First-principles data

1. YAG (Y3Al5O12) (#230), carbon interstitial: r2SCAN with HSE06 band edges (remark: a lower state may be missing; a charge may not be stable; the host's gap may be too narrow) (+/0) donor level above the valence band 3.95 eV, (+/0) donor level below the conduction band 2.31 eV, (0/-) acceptor level above the valence band 4.18 eV, (0/-) acceptor level below the conduction band 2.08 eV